[r²SCAN ΔSCF on r²SCAN+rVV10 geometries] pristine iridium (111) substrate, surface Ir atom (bonded to 9 Ir, and to N of the adsorbate; 0.1 Å above the adsorbate-free surface's top heavy atom; one of 2 alike) beside intact adsorbed SiMe2(NMe2)2, coverage 0.98 per nm² (remark: its lab check passed, but had no case like this): iridium 4f7/2 electron binding energy below the Fermi level after calibration against a single experimental peak = 60.60 eV, E_B(Ir 4f7/2) − E_B(substrate Ir 4f7/2) = -0.21 eV, Ir 4f7/2 XPS shift due to initial-state effects, measured from the substrate's own peak = -0.27 eV, Ir 4f7/2 XPS shift due to final-state effects, measured from the substrate's own peak = 0.06 eV